C3H3AgN2 (space group Pbca) by DFT-HSE06 → calculated minimum direct band gap 3.84 eV, calculated band-gap energy (incl. SOC) 3.82 eV